DFT results

Compound; Symmetry; System; Functional; Result
SrAl; Cmcm, orthorhombic; -; DFT-LDA; "N(E) within ~0.2 eV of EF 0.977 states/eV per atom; average band velocity magnitude at EF 2.954 10⁵ m/s"
NbTi₃; I4/mmm, tetragonal; -; DFT-LDA; "N(E) within ~0.2 eV of EF 1.619 states/eV per atom; average band velocity magnitude at EF 2.360 10⁵ m/s"
Mg2TiNbO6; R3; -; r2SCAN meta-GGA; "N(E) within ~0.2 eV of EF 0.401 states/eV per atom; spin polarisation in the vicinity of the Fermi level 99.76 %; largest on-site spin moment 0.435 Bohr magnetons"
Hf₃S₂SeTe₃; R3, rhombohedral; ε_biax = -3% in the (0001) plane; optB88-vdW; N(E) within ~0.2 eV of EF 0.274 states/eV per atom
Ti2TaGeSi5; C2; -; r²SCAN+SOC; N(E) within ~0.2 eV of EF 0.279 states/eV per atom
AlGa₂; Fd-3m, cubic; -; MS-B86bl; N(E) within ~0.2 eV of EF 0.385 states/eV per atom
Ga₂NP; R3m, rhombohedral; -2% [1-100] uniaxial strain; HSE06 hybrid DFT; N(E) within ~0.2 eV of EF 0.037 states/eV per atom
Cu₂CdPbS₂Se₂; C2, monoclinic; [010], [100] shear strain component = +2.4%; SG4; "N(E) within ~0.2 eV of EF 0.241 states/eV per atom; energy relative to the unstrained structure 1.048 meV/atom; shear stress component 0.605 GPa"
Co₂MnNiB₂; Fmm2, orthorhombic; -; optB86b-vdW; "N(E) within ~0.2 eV of EF 0.965 states/eV per atom; spin polarisation in the vicinity of the Fermi level -39.00 %; largest on-site spin moment 2.632 Bohr magnetons"
CrB-type VB; Cmcm; -1.2% biaxial strain in the (100) plane; HSE06 hybrid DFT; "N(E) within ~0.2 eV of EF 0.204 states/eV per atom; average band velocity magnitude at EF 4.867 10⁵ m/s; energy relative to the unstrained structure 5.706 meV/atom; mean in-plane stress σ∥ (positive = tensile) -8.921 GPa"
W₃TiRh₂; Fmm2, orthorhombic; -; r2SCAN meta-GGA; "N(E) within ~0.2 eV of EF 0.835 states/eV per atom; orientationally averaged unscreened plasma frequency 3.109 eV; ρ × λ (directional average) 14.35 10⁻¹⁶ Ω m²"
HfReSi; P-62m, hexagonal; -; HSE06 hybrid DFT; N(E) within ~0.2 eV of EF 0.211 states/eV per atom
CaTiPt₂Ga; I-4m2, tetragonal; -; DFT (PBEsol); N(E) within ~0.2 eV of EF 0.885 states/eV per atom
Hf₂V₃Cu; R-3m, rhombohedral; using the Hf₂V₃Pt cell parameters; revTPSS; N(E) within ~0.2 eV of EF 1.140 states/eV per atom
HfPt₂Au; I4/mmm, tetragonal; ε_biax = +1% in the (001) plane; r2SCAN meta-GGA; "N(E) within ~0.2 eV of EF 0.273 states/eV per atom; average band velocity magnitude at EF 7.194 10⁵ m/s; energy relative to the unstrained structure 2.795 meV/atom; mean in-plane stress σ∥ (positive = tensile) 2.733 GPa"
RuPb₂; I4/mcm, tetragonal; pressure: 1.5 GPa; HSE06 hybrid DFT; N(E) within ~0.2 eV of EF 0.509 states/eV per atom